Simulation summary

HSE06 run on Ca-Hf co-doped wurtzite GaN with 16.7% Ca and 16.7% Hf on the cation sites, zero stress, one Ga32Ca8Hf8N48 special quasirandom structure (SQS), single-domain (remark: the same calculation in r2SCAN+rVV10 missed its lab check) finished: piezoelectric charge coefficient (d33) = 10.1 pm/V, piezoelectric charge coefficient (d31) = -4.5 pm/V, piezoelectric charge coefficient (d15) = -3.9 pm/V, d33,f with in-plane substrate clamping, along c = 5.76 pm/V
LDA run on Ni-substituted polar orthorhombic Hf0.5Zr0.5O2 with Ni on 6.25% of cation sites and 3.12% of the O sites vacant to compensate it, stress-free, one Hf15Zr15Ni2O62 SQS, monodomain, 1 = long axis, 3 = polarization direction with fluorite as the nonpolar reference (remark: not checked against measurements; the gap is narrow, which makes responses unsure) finished: piezoelectric charge coefficient (d33) = -1.8 pm/V, piezoelectric charge coefficient (d31) = 0.7 pm/V, piezoelectric charge coefficient (d32) = -2.5 pm/V, piezoelectric charge coefficient (d15) = 0.5 pm/V, piezoelectric charge coefficient (d24) = 10.2 pm/V, d33,f with in-plane substrate clamping, along c = -2.47 pm/V
HSE06 run on wurtzite ZnO with 25% Mg on the cation sublattice, zero stress, one Zn36Mg12O48 special quasirandom structure (SQS), single-domain (remark: the same calculation in r2SCAN+rVV10 missed its lab check) finished: piezoelectric charge coefficient (d33) = 11.6 pm/V, piezoelectric charge coefficient (d31) = -5.4 pm/V, piezoelectric charge coefficient (d15) = -9.4 pm/V, d33,f with in-plane substrate clamping, along c = 6.24 pm/V
HSE06 run on Ca-Ge co-doped wurtzite GaN with 25% Ca and 25% Ge on the cation sites, zero stress, one Ga24Ca12Ge12N48 special quasirandom structure (SQS), single-domain (remark: the same calculation in r2SCAN+rVV10 missed its lab check) finished: piezoelectric charge coefficient (d33) = 6.8 pm/V, piezoelectric charge coefficient (d31) = -3.0 pm/V, piezoelectric charge coefficient (d15) = -2.6 pm/V, d33,f with in-plane substrate clamping, along c = 4.29 pm/V
LDA run on polar o-ZrO2 co-doped with cation-site Sc (12.5%) and anion-site F (6.25%), stress-free, one Zr28Sc4O60F4 SQS, monodomain, 1 = long axis, 3 = polarization direction with fluorite as the nonpolar reference (remark: not checked against measurements) finished: piezoelectric charge coefficient (d33) = -2.7 pm/V, piezoelectric charge coefficient (d31) = -0.7 pm/V, piezoelectric charge coefficient (d32) = -2.8 pm/V, piezoelectric charge coefficient (d15) = -2.3 pm/V, piezoelectric charge coefficient (d24) = 7.8 pm/V, d33,f with in-plane substrate clamping, along c = -3.91 pm/V
r2SCAN run on Zn-Si co-doped wurtzite Al0.75Sc0.25N with 2.08% Zn and 2.08% Si on the cation sites, zero stress, one Al34Sc12SiZnN48 special quasirandom structure (SQS), single-domain (remark: the same calculation in r2SCAN+rVV10 missed its lab check) finished: piezoelectric charge coefficient (d33) = 12.7 pm/V, piezoelectric charge coefficient (d31) = -4.8 pm/V, piezoelectric charge coefficient (d15) = -2.6 pm/V, d33,f with in-plane substrate clamping, along c = 8.04 pm/V
r²SCAN+rVV10 run on polar orthorhombic (Pca21) HfO2 with Ce on 3.12% of the cation sites, stress-free, one quasi-random Hf31CeO64 cell, single domain, axis 1 the long one and 3 along the polarization as counted from fluorite (remark: not checked against measurements) finished: piezoelectric charge coefficient (d33) = -2.3 pm/V, piezoelectric charge coefficient (d31) = -2.4 pm/V, piezoelectric charge coefficient (d32) = -1.8 pm/V, piezoelectric charge coefficient (d15) = -2.2 pm/V, piezoelectric charge coefficient (d24) = 6.6 pm/V, d33,f with in-plane substrate clamping, along c = -3.64 pm/V
PBEsol run on Mg-Sn co-doped wurtzite AlN with 4.17% Mg and 4.17% Sn on the cation sites, zero stress, one Al44Mg2Sn2N48 special quasirandom structure (SQS), single-domain (remark: the same calculation in r2SCAN+rVV10 missed its lab check) finished: piezoelectric charge coefficient (d33) = 6.5 pm/V, piezoelectric charge coefficient (d31) = -2.7 pm/V, piezoelectric charge coefficient (d15) = -3.5 pm/V, d33,f with in-plane substrate clamping, along c = 4.77 pm/V
r²SCAN+rVV10 run on wurtzite Al0.67Sc0.33N with carbon and oxygen impurities occupying 2.08% and 2.08% of the anion sublattice, respectively, zero stress, one Al32Sc16CN46O special quasirandom structure (SQS), single-domain (remark: this method missed its lab check) finished: piezoelectric charge coefficient (d33) = 21.9 pm/V, piezoelectric charge coefficient (d31) = -7.8 pm/V, piezoelectric charge coefficient (d15) = -2.3 pm/V, d33,f with in-plane substrate clamping, along c = 12.06 pm/V
r2SCAN run on polar o-HfO2 co-doped with cation-site Ta (12.5%) and anion-site N (6.25%), stress-free, one Hf28Ta4O60N4 SQS, monodomain, 1 = long axis, 3 = polarization direction with fluorite as the nonpolar reference (remark: not checked against measurements) finished: piezoelectric charge coefficient (d33) = -0.8 pm/V, piezoelectric charge coefficient (d31) = -4.7 pm/V, piezoelectric charge coefficient (d32) = -1.8 pm/V, piezoelectric charge coefficient (d15) = -4.3 pm/V, piezoelectric charge coefficient (d24) = 7.2 pm/V, d33,f with in-plane substrate clamping, along c = -2.63 pm/V
r²SCAN+rVV10 run on polar orthorhombic (Pca21) HfO2 with Ti on 18.8% of the cation sites, stress-free, one quasi-random Hf26Ti6O64 cell, single domain, axis 1 the long one and 3 along the polarization as counted from fluorite (remark: not checked against measurements; uncertain, as one strain is very soft; functionals disagree widely) finished: piezoelectric charge coefficient (d33) = -2.9 pm/V
LDA run on Pca2_1 ZrO2:(Gd,Si) with 12.5% Gd and 6.25% Si on the cation sublattice and 3.12% charge-compensating V_O on the O sublattice, stress-free, one Zr26Gd4Si2O62 SQS, monodomain, 1 = long axis, 3 = polarization direction with fluorite as the nonpolar reference (remark: not checked against measurements; the polar phase is strongly distorted; functionals disagree widely) finished: piezoelectric charge coefficient (d33) = -2.1 pm/V, d33,f with in-plane substrate clamping, along c = -1.67 pm/V
r²SCAN+rVV10 run on Te-substituted Pca2₁ ZrO2, 3.12% of cation sites, stress-free, one Zr31TeO64 SQS, monodomain, 1 = long axis, 3 = polarization direction with fluorite as the nonpolar reference (remark: not checked against measurements) finished: piezoelectric charge coefficient (d33) = -2.1 pm/V, piezoelectric charge coefficient (d31) = -2.7 pm/V, piezoelectric charge coefficient (d32) = -2.8 pm/V, piezoelectric charge coefficient (d15) = -2.8 pm/V, piezoelectric charge coefficient (d24) = 8.3 pm/V, d33,f with in-plane substrate clamping, along c = -3.90 pm/V
LDA run on anion-substituted WZ ZnO ([S] = 4.17% of anions), Zn48O46S2 supercell, zero stress, monodomain (remark: the same calculation in r2SCAN+rVV10 missed its lab check) finished: piezoelectric charge coefficient (d33) = 11.4 pm/V, piezoelectric charge coefficient (d31) = -5.8 pm/V, piezoelectric charge coefficient (d15) = -13.7 pm/V, d33,f with in-plane substrate clamping, along c = 5.51 pm/V
LDA run on Zn-Ti co-doped wurtzite GaN with 8.33% Zn and 8.33% Ti on the cation sites, zero stress, one Ga40Zn4Ti4N48 special quasirandom structure (SQS), single-domain (remark: the same calculation in r2SCAN+rVV10 missed its lab check) finished: piezoelectric charge coefficient (d33) = 3.7 pm/V, piezoelectric charge coefficient (d31) = -1.8 pm/V, piezoelectric charge coefficient (d15) = -3.1 pm/V, d33,f with in-plane substrate clamping, along c = 2.62 pm/V
LDA run on wurtzite GaN with 58.3% Sc on the cation sublattice, zero stress, one Sc28Ga20N48 special quasirandom structure (SQS), single-domain (remark: the same calculation in r2SCAN+rVV10 missed its lab check; uncertain, as one strain is very soft) finished: piezoelectric charge coefficient (d33) = 116.1 pm/V, piezoelectric charge coefficient (d31) = -36.9 pm/V, piezoelectric charge coefficient (d15) = -1.0 pm/V
HSE06 run on wurtzite GaN with Ca on 12.5% of the cation sites and Hf on 12.5% of the cation sites, stress-free, one quasi-random Ga36Ca6Hf6N48 cell, single domain (remark: the same calculation in r2SCAN+rVV10 missed its lab check) finished: piezoelectric charge coefficient (d33) = 8.1 pm/V, piezoelectric charge coefficient (d31) = -3.3 pm/V, piezoelectric charge coefficient (d15) = -3.2 pm/V, d33,f with in-plane substrate clamping, along c = 5.23 pm/V
HSE06 run on wurtzite GaN with 33.3% Dy on the cation sublattice, zero stress, one Ga32Dy16N48 special quasirandom structure (SQS), single-domain (remark: the same calculation in r2SCAN+rVV10 missed its lab check) finished: piezoelectric charge coefficient (d33) = 13.9 pm/V, piezoelectric charge coefficient (d31) = -6.1 pm/V, piezoelectric charge coefficient (d15) = -5.0 pm/V, d33,f with in-plane substrate clamping, along c = 7.55 pm/V
PBEsol run on Ni-substituted polar orthorhombic Hf0.5Zr0.5O2 with Ni on 9.38% of cation sites and 4.69% of the O sites vacant to compensate it, stress-free, one Zr15Hf14Ni3O61 SQS, monodomain, 1 = long axis, 3 = polarization direction with fluorite as the nonpolar reference (remark: not checked against measurements; the gap is narrow, which makes responses unsure) finished: piezoelectric charge coefficient (d33) = -2.1 pm/V, piezoelectric charge coefficient (d31) = 0.5 pm/V, piezoelectric charge coefficient (d32) = -1.6 pm/V, piezoelectric charge coefficient (d15) = 0.9 pm/V, piezoelectric charge coefficient (d24) = 19.3 pm/V, d33,f with in-plane substrate clamping, along c = -2.61 pm/V
LDA run on wurtzite GaN with Ca on 25% of the cation sites and Ta on 12.5% of the cation sites, stress-free, one quasi-random Ga30Ca12Ta6N48 cell, single domain (remark: the same calculation in r2SCAN+rVV10 missed its lab check; functionals disagree widely) finished: piezoelectric charge coefficient (d33) = 8.9 pm/V, d33,f with in-plane substrate clamping, along c = 3.59 pm/V
r2SCAN run on polar orthorhombic (Pca21) ZrO2 with Gd on 6.25% of the cation sites, Ga on 6.25% of the cation sites and compensating vacancies on 3.12% of the O sites, stress-free, one quasi-random Zr28Gd2Ga2O62 cell, single domain, axis 1 the long one and 3 along the polarization as counted from fluorite (remark: not checked against measurements; uncertain, as one strain is very soft; functionals disagree widely) finished: piezoelectric charge coefficient (d33) = 19.0 pm/V
r2SCAN run on anion-substituted WZ AlN ([As] = 8.33% of anions), Al48N44As4 supercell, zero stress, monodomain (remark: the same calculation in r2SCAN+rVV10 missed its lab check) finished: piezoelectric charge coefficient (d33) = 4.6 pm/V, piezoelectric charge coefficient (d31) = -1.8 pm/V, piezoelectric charge coefficient (d15) = -2.5 pm/V, d33,f with in-plane substrate clamping, along c = 3.71 pm/V
HSE06 run on wurtzite Al0.75Sc0.25N doped with O (12.5% of anion sites), charge-compensated by cation vacancies (4.17% of cation sites), zero stress, one Al34Sc12N42O6 special quasirandom structure (SQS), single-domain (remark: the same calculation in r2SCAN+rVV10 missed its lab check) finished: piezoelectric charge coefficient (d33) = 13.2 pm/V, piezoelectric charge coefficient (d31) = -4.7 pm/V, piezoelectric charge coefficient (d15) = -2.3 pm/V, d33,f with in-plane substrate clamping, along c = 8.48 pm/V
HSE06 run on wurtzite Al0.67Sc0.33N with As on 4.17% of the anion sites, stress-free, one quasi-random Al32Sc16N46As2 cell, single domain (remark: the same calculation in r2SCAN+rVV10 missed its lab check) finished: piezoelectric charge coefficient (d33) = 13.1 pm/V, piezoelectric charge coefficient (d31) = -4.8 pm/V, piezoelectric charge coefficient (d15) = -2.7 pm/V, d33,f with in-plane substrate clamping, along c = 8.40 pm/V